The reaction SiH3CH3(g) → SiH3* + CH3* (dissociative adsorption; the two halves go to the two atoms of one dimer) at whichever two nearby dimer atoms give the lowest path (bare Si and bare Si) on clean Si(001)-2x1 (2.36 nm² surface cell) was studied in transition-state theory on HSE06-D3(BJ)//r2SCAN+rVV10 (remark: r2SCAN+rVV10 missed its lab check on barriers), where its log10 of the gas-surface reaction rate in s⁻¹ per free site at a reactant gas pressure of 1 Torr and 400 °C equals -3.1, its log10 of the gas-surface reaction rate in s⁻¹ per free site at a reactant gas pressure of 1 Torr and 600 °C equals -2.0, its log10 of the gas-surface reaction rate in s⁻¹ per free site at a reactant gas pressure of 1 Torr and 800 °C equals -1.2, its log10 of the gas-surface reaction rate in s⁻¹ per free site at a reactant gas pressure of 1 Torr and 1000 °C equals -0.7, its log10 k (s⁻¹) for barrier crossing from the adsorbed state, 400 °C equals 2.5 and its log10 k (s⁻¹) for barrier crossing from the adsorbed state, 600 °C equals 4.7.
Within r2SCAN, a complex of a germanium-for-silicon substitution and a fluorine-for-oxygen substitution (GeSi–FO) in alpha-quartz SiO₂ (net charge +1 e) (remark: such values missed their lab check) is found to have an oxygen 1s initial-state core-level shift (CLS) in binding energy with respect to the pristine crystal, for the one atom with the lower value among 2 inequivalent types 3.4 Å from the center of the defect of 0.75 eV, an O 1s BE(defective) − BE(pristine), initial state only, single atom, higher-valued of 2 kinds of site at 3.4 Å from the defect centre of 0.88 eV, an initial-state chemical shift of the Si 2p binding energy with respect to the defect-free host, averaged over 2 atoms located 3.5 Å from the center of the defect of 0.94 eV, an initial-state O 1s core-level shift ΔE_B with respect to the perfect crystal for the atom at 3.5 Å from the defect centre of 1.26 eV, an initial-state O 1s core-level shift ΔE_B with respect to the perfect crystal for the atom at 3.8 Å from the defect centre of 0.72 eV and an initial-state O 1s core-level shift ΔE_B with respect to the perfect crystal for the atom at 4.2 Å from the defect centre of 0.86 eV.
a single Ag adatom at a B step (with a triangular microfacet) of Co(0001) was studied in transition-state theory on r2SCAN+rVV10 with RPBE's prefactor (remark: this method missed its lab check on barriers), where its step-down hop rate per path at 25 °C equals 21000 s⁻¹, its step-down hop rate per path at 100 °C equals 720000 s⁻¹, its step-down hop rate per path at 250 °C equals 4e+07 s⁻¹ and its step-down hop rate per path at 400 °C equals 3.8e+08 s⁻¹.
An O atom (bonded to 1 In and 3 Zn at 2.05 to 2.09 Å) in a-InGaZnO₄ at a low density of 5.24 g/cm³ (pristine, quenched model 4) was studied in r2SCAN with semicore states (remark: such values missed their lab check; a learned potential made the glass; the sign means little, as η is near 1), where its C_Q (e²qQ/h) of ¹⁷O equals 2.85 MHz.
Within PBE0-D3(BJ)//ωB97X-D3(BJ) (ωB97X-V for some structures), an intermediate of the gas-phase ligand exchange Mo(N(CH3)2)4 + BH3 → MoH(N(CH3)2)3 + BH2N(CH3)2 (singlet state, old and new bonds both present) (remark: not checked against measurements) is found to have an enthalpy relative to the separated reactants at 298 K of -195.3 kJ mol⁻¹.
Within LAK + Landauer transport, the stack of fcc copper (111) topped by Al₄Ca (100) in its I4/mmm phase (bottom-to-top order, 26:3 surface-cell match, maximum strain 2%, 8° twist between close-packed rows of successive crystals) (remark: the same calculation in r2SCAN missed its lab check on sharp joins of pure metals; an idealized interface) is found to have a RA of 2.58 fΩ m², an average probability that an electron coming from the lower Cu is reflected of 79.3 %, a mean backscattering probability for electrons from the upper Al₄Ca of 40.2 % and a Landauer conductance per unit cross-sectional area of 0.2313 ×10¹⁵ S/m².
The reaction [C6H13S]* + MoCl5 → Cl* + [C6H13S]MoCl4 at a full inhibitor layer of hexanethiol (bound by HexSH → C6H13S* + ½ H2; 5.6 per nm²) on bare TiN(100) slab (1.78 nm² surface unit cell, gas-phase pressure of 10 Pa) was studied in transition-state theory on r2SCAN+rVV10 (remark: not checked against measurements; a higher saddle may lie on the way; from a constrained structure, not a true saddle; with estimated vibrations), where its log10 of the reaction probability at 400 °C equals -16.3.
The band of the torsion of OH bonded to Ga (the 2nd highest in wavenumber of 4 such; 2 modes per cell) on GaN(0001) covered by 3/4 ML OH + 1/4 ML H₂O at Ga atop sites (cell area 1.0 nm²) was studied in rev-vdW-DF2 (remark: not checked against measurements; the slab has an unscreened polarization field), where its I_IR per cell (E ⊥ surface) equals 5.6 km/mol.
Within RPBE on rescaled rev-vdW-DF2 geometries, Al in place of one Rh atom 2.3 Å below the Al/Rh-terminated RhAl(110) surface (remark: the same calculation in rev-vdW-DF2 missed its lab check on pure metals; reference state: run without spin, though it may be magnetic) is found to have an impurity segregation energy, E(this site) − E(same site type 4.3 Å deep) of -0.70 eV.
Within PBEsol (partly with r2SCAN force constants) + T-matrix and Boltzmann transport, a magnesium-for-carbon substitution (MgC) in 4H-SiC (4H polytype, Mg displaced from the quasi-cubic C site into a vacancy-interstitial-like configuration, q = +4, defect density 1e20 cm^-3, without phonon-carrier scattering) (remark: the same calculation in r2SCAN missed its lab check on dopants that give free carriers; the defect's scattering is probably a little low; from a small supercell, whose images affect the defect strongly; rough, as an atom is too loosely held to be harmonic) is found to have a defect contribution to the mean phonon scattering rate at 2 THz of 68 ns⁻¹, a defect contribution to the mean phonon scattering rate at 3 THz of 7.9 ns⁻¹, a defect contribution to the mean phonon scattering rate at 4 THz of 16 ns⁻¹, a defect contribution to the mean phonon scattering rate at 6 THz of 140 ns⁻¹, a defect contribution to the mean phonon scattering rate at 8 THz of 180 ns⁻¹ and a defect contribution to the mean phonon scattering rate at 12 THz of 200 ns⁻¹.
Within HSE06 on r2SCAN geometries, a Ga atom (neighbours O at 1.81, 1.81 and 1.92 Å; nearest metal Zn at 2.55 Å; 3.02 Å from the defect) with the most spin in its sphere at an O vacancy holding one H (charge 0; as H on metal; the missing O was bonded to 2 Ga and 1 Zn; nearest metals Zn at 1.6 Å, Ga at 1.8 Å, Zn at 3.0 Å, Ga at 3.0 Å and Zn at 3.4 Å) in amorphous GaZnO_x (Ga/Zn = 1/2) (remark: not checked against measurements; a learned potential made the glass; this method's Ga and In couplings were 30 to 70% too small in two measured radicals; the isotropic part lacks core polarization; this form is never the stable one in HSE06) is found to have an isotropic average Tr(A)/3 of the ⁶⁹Ga hyperfine tensor of 1173 MHz, a principal ⁶⁹Ga hyperfine coupling constant of smallest magnitude of 1097 MHz, an intermediate-magnitude ⁶⁹Ga A-tensor principal component of 1104 MHz and a ⁶⁹Ga hyperfine tensor eigenvalue of greatest magnitude of 1319 MHz.
the Al(CH₂CHCH₂)(CH₃)* fragmentation step giving Al(CH₂CHCH₂)* + CH₃* on an IrAl(110) slab with an Al/Ir mixed termination was studied in harmonic transition-state theory on r2SCAN+rVV10//rev-vdW-DF2 (remark: the same calculation in rev-vdW-DF2 missed its lab check on barriers; the saddle has no imaginary mode on a rigid slab), where its log10(k_f/s⁻¹) at 200 °C equals 1.1, its log10(k_f/s⁻¹) at 300 °C equals 3.1, its log10(k_f/s⁻¹) at 400 °C equals 4.5 and its log10 of the reverse rate constant in s⁻¹ at 300 °C, per site at unit coverages equals 7.7.